Simulation summary

With DFT-PBE, we obtain for rhombohedral bismuth ferrite in R3c an a-axis lattice constant of 5.619 Å, a lattice parameter c of 14.01 Å, a calculated density of 8.134 g/cm^3, a mean nearest-neighbour (NN) spacing of 2.026 Å, a minimum first-shell coordination distance d_min of O of 1.955 Å and a first-shell O bond distance (max.) of 2.489 Å. When it is measured, a = 5.579, c = 13.869 Å (rhombohedrally distorted perovskite, ceramic, 298 K) and the density is 8.331 g/cm³ (perovskite, from unit-cell volume).
Calculations on ordered PbS₀.₅Se₀.₅ in R-3m with DFT-PBE yield an a-axis lattice constant of 4.316 Å, a lattice parameter c of 21.14 Å, a calculated density of 7.674 g/cm^3 and a mean nearest-neighbour (NN) spacing of 3.033 Å.
Calculations on polydymite (trinickel tetrasulfide) with DFT-PBEsol yield a formation enthalpy of -0.5 eV/atom. As measured, it has a formation enthalpy of -0.446 eV/atom (298 K).
Calculations on B1 zirconium carbide with DFT-r2SCAN yield an a-axis lattice constant of 4.711 Å, a calculated density of 6.557 g/cm^3, a mean nearest-neighbour (NN) spacing of 2.356 Å and a closest interatomic contact involving zirconium of 2.356 Å. Experiment gives it a = 4.69 Å (face-centred cubic) and a density of 6.73 g/cm³ (cubic, 293 K).
With HSE06@PBE, we obtain for In₃TeSeS in Cm (under an applied pressure of 1.5 GPa) a calculated minimum direct band gap of 0.956 eV.
Calculations on Pd₂PtCoSi₄ in Pm (uniaxial [010] strain of -2%) with DFT-PBEsol yield a mean atomic volume of 14 Å^3/atom.
Calculations on PdCd3 in Pm-3m with revTPSS yield a calculated energy band gap of 0.0 eV.
With DFT-PBEsol, we obtain for TaY₃O₇ in Cmcm (under an applied pressure of 4 GPa) a first-shell O bond distance (max.) of 2.327 Å and a relative volume change of -2.201 %.
With vdW-DF2, we obtain for Pd₆PtCo₇ in P4/mmm (under an applied pressure of 16 GPa) a magnetic moment per atom of 1.1 μB per atom.
Calculations on LaLuY2O6 in P3m1 with HSE06@PBE yield a calculated energy band gap of 5.9 eV.
With DFT (LDA), we obtain for Ge₂SbAuTe₅ in P3m1 (under biaxial strain of -2% in the (0001) plane) an average DOS within approximately ±0.2 eV of the Fermi level of 0.620 states/eV per atom.
Calculations on ordered W₀.₅Mo₀.₅S₂ in P-6m2 with PBE+D3(BJ) yield a C33 of 66.27 GPa and a C44 of 21.50 GPa.
With DFT-PBE, we obtain for CoRuSi₄ in R-3m an a-axis lattice constant of 3.753 Å, a lattice parameter c of 20.73 Å, a calculated density of 5.366 g/cm^3 and a mean nearest-neighbour (NN) spacing of 2.331 Å.
Calculations on Co3Pd4Ni3 in Cm with EAM (force field) yield a G_H of 44.69 GPa, a Hill-averaged Young's modulus of 122.6 GPa, a Poisson's ratio (Hill) of 0.372, a v_L (polycrystal) of 4.648 km/s, a v_t (polycrystal) of 2.101 km/s and an elastic-constant Debye temperature T_D of 301.8 K.
With DFT-PBEsol, we obtain for GaScO₃ in Pnma (remark: doubtful) a hole effective mass (harmonic mean over directions) of 1.375 m_0.
Calculations on CoRu₃ in Pmm2 with rSCAN yield an average DOS within approximately ±0.2 eV of the Fermi level of 0.930 states/eV per atom, a ⟨v_F⟩ of 4.117 10⁵ m/s, a spin polarisation in the vicinity of the Fermi level of -1.85 % and a largest on-site spin moment of 1.169 Bohr magnetons.